Simulation summary

## CrMnNi₆ (space group #123)
DFT-PBEsol results
volume: 10.7 Å³/atom

## Ru₃Co₂Al₅ (space group #166), at 3 GPa
OFR2 results
density of states within about 0.2 eV of the Fermi level: 0.618 states/eV per atom